At the HSE12 level, a sheet of Ca2In2S5 (two layers, turned 180°, S over S) shows a computed minimum direct band gap of 2.114 eV.
At the LDA level, an ultrathin sheet of magnesium gallium sulfide (Mg$_{2}$Ga$_{2}$S$_{5}$) (two monolayers stacked with a 180° twist, sulfur above sulfur) shows a computed minimum direct band gap of 1.206 eV.
According to HSE06@PBE, a sheet of WSTe (two layers, parallel, S over W) has a computed minimum direct band gap of 1.011 eV.